Simulation summary

According to r²SCAN+rVV10, the reaction HfCp(NMe2)3 → Hf(C5H5)(NMe2)2* + NMe2* (HfCp(NMe2)3 = (cyclopentadienyl)tris(dimethylamido)hafnium) at a full inhibitor layer of pyridine (bound by pyridine → C5H4N* + ½ H2; 4.7 per nm²), less one molecule per cell, on clean tungsten (110) surface (A = 1.48 nm² per cell) (remark: not checked against measurements; a structure isn't fully relaxed; from a constrained structure, not a true saddle; the inhibitors move aside, over an unknown barrier) has an E_TS relative to the separated reactants of 2.18 eV, an activation barrier relative to the adsorbed state of 3.32 eV and a change in transition-state energy on inhibition, inhibited minus uninhibited, most favourable site on each surface of 5.15 eV.
At the rev-vdW-DF2//r²SCAN+rVV10 level, the reaction O-H* + RuO4 → O* and (RuO4·H)* on TiN(111) surface with a full O monolayer at bulk-continuation N sites, one in three O present as O-H (A = 0.93 nm² per cell) (remark: r2SCAN+rVV10 missed its lab check on barriers) shows an E_TS relative to the separated reactants of -2.67 eV.
According to optB88-vdW//r²SCAN+rVV10, the reaction Ru(tmm)(CO)3 → Ru(tmm)(CO)3* (between the inhibitors; Ru(tmm)(CO)3 = tricarbonyl(trimethylenemethane)ruthenium) at a full inhibitor layer of thiophene (bound by thiophene → C4H4S*; 2.5 per nm²), less one molecule per cell, on clean ruthenium (0001) surface (A = 1.57 nm² per cell) (remark: not checked against measurements; the top may be a constrained point on the way into the layer) has an E_TS relative to the separated reactants of -0.35 eV and an activation barrier relative to the adsorbed state of 0.51 eV.
According to PBE0-D3(BJ) on r²SCAN+rVV10 geometries, the reaction Si-O + HF → Si-F + H-O of one molecule with one Si-O bond in amorphous-phase SiO₂ (at a typical Si–O–Si linkage of 128°, breaking bond 1.63 Å, target Si bonded to 4 O, leaving O to 2 Si) (remark: barely checked against measurements; a learned potential made the glass; probably about 0.2 eV too low, to judge by coupled cluster on molecules) has an E_TS (vs. free gas + empty glass) of 0.99 eV and a transition-state energy above the molecule's lowest state beside the bond of 1.35 eV.
At the optB88-vdW//r²SCAN+rVV10 level, the reaction N-H* + Ru(EtCp)(NC4H4) → N-Ru(EtCp)* + pyrrole (Ru(EtCp)(NC4H4) = (ethylcyclopentadienyl)(pyrrolyl)ruthenium) at a full inhibitor layer of acetylacetone (enol) (bound by Hacac + NH2* → C5H7O2* + NH3; 3.4 per nm²), less one molecule per cell, on a-Si₃N₄ with 4.3 NH₂/nm² and 4.3 NH/nm² (A = 1.16 nm² per cell) (remark: not checked against measurements; its edge-sharing tetrahedra may be unusually reactive; one patch of a glass that a learned potential made; the slab has a lower form) shows an E_TS relative to the separated reactants of 1.31 eV, an activation barrier relative to the adsorbed state of 2.39 eV, a change in transition-state energy on inhibition, inhibited minus uninhibited, most favourable site on each surface of 1.27 eV, a reaction energy before product desorption, relative to the separated reactants of 0.84 eV and an overall reaction energy, separated reactants to separated products of 1.68 eV.
At the rev-vdW-DF2//r²SCAN+rVV10 level, the reaction Mo(CO)6 → Mo(CO)5* + CO* at a full inhibitor layer of pivalic acid (bound by tBuCOOH → C5H9O* + O* + ½ H2; 2.6 per nm²) on clean molybdenum (110) surface (A = 1.54 nm² per cell) (remark: not checked against measurements) shows an E_TS relative to the separated reactants of 2.43 eV, an activation barrier relative to the adsorbed state of 2.75 eV, a change in transition-state energy on inhibition, inhibited minus uninhibited, most favourable site on each surface of 7.05 eV and a reaction energy before product desorption, relative to the separated reactants of -0.13 eV.
At the PBE0-D3(BJ) on r²SCAN+rVV10 geometries level, the reaction Al-O + CH3OH → Al-OCH3 + H-O of one molecule with one Al-O bond in amorphous-phase Al₂O₃ (for one 1.81 Å bond chosen as representative, with 4 O around the Al under attack and 4 Al around the leaving O, at 105°, 106° and 109° to the bond) (remark: barely checked against measurements; a learned potential made the glass; other bonds change too; probably about 0.2 eV too low, to judge by coupled cluster on molecules; the search is unsure in glasses with a metal; includes a lasting rearrangement of the glass; a higher saddle may lie on the way) shows an E_TS (vs. free gas + empty glass) of 5.06 eV.
At the r²SCAN+rVV10 level, the reaction O-[C5H13O2Si]* + Hf(OtBu)4 → O-Hf(OtBu)3* + [C5H13O2Si]OtBu* (Hf(OtBu)4 = tetrakis(tert-butoxo)hafnium) at a full inhibitor layer of trimethoxy(propyl)silane (bound by Si(nPr)(OMe)3 + H* → SiC5H13O2* + CH4O; 2.5 per nm²), less one molecule per cell, on amorphous HfO₂ with 6.7 OH per 100 Å² of surface (A = 1.19 nm² per cell) (remark: not checked against measurements; an unconfirmed saddle; one patch of a glass that a learned potential made) shows an E_TS relative to the separated reactants of 0.60 eV.
According to r²SCAN+rVV10, the reaction [C8H17S]* + HfCp(NMe2)3 → NMe2* + [C8H17S]Hf(C5H5)(NMe2)2 (HfCp(NMe2)3 = (cyclopentadienyl)tris(dimethylamido)hafnium) at a full inhibitor layer of 1-octanethiol (bound by OctSH → C8H17S* + ½ H2; 6.1 per nm²), less one molecule per cell, on clean copper (111) surface (A = 1.48 nm² per cell) (remark: not checked against measurements; a lower path may exist; from a constrained structure, not a true saddle) has an E_TS relative to the separated reactants of 5.79 eV and an activation barrier relative to the adsorbed state of 6.36 eV.